Computed values

GGA-PBE predicts that the ordered Hf0.5Ti0.5O2 (100) surface (space group C2) (7.3 Å thick layer) has an electron affinity of 4.64 eV.
As measured, Si3N4 (amorphous) has an electron affinity of 2.1 eV. PBE+D3(BJ) gives the β-trisilicon tetranitride (0001) surface (7.3 Å thick layer) an electron affinity of 3.81 eV.